Calculated properties

RPBE//rev-vdW-DF2 gives the splitting of Al(C2H5)3I* into Al(C2H5)2I* and C2H5* on the Al3Ti(110) surface with aluminum as the outermost layer (remark: the saddle is mainly another motion than the bond's breaking) an intrinsic activation energy of the surface step, from the adsorbed reactant of 0.37 eV.

DD-PBE0 predicts that a single F-for-O substitution in an amorphous oxide with cation composition In:Ga:Zn = 3:1:1 (in place of O that had bonds to Ga (1.86 Å), Zn (2.06 Å) and In (2.34 and 2.48 Å), n-type limit (E_F at CBM), ½F2 and ½O2 reservoirs) (remark: a learned potential made the glass; not checked against measurements; one site in one model) has a ΔE_f (charge +1) of -1.38 eV and a ΔE_f (charge -1) of 0.36 eV.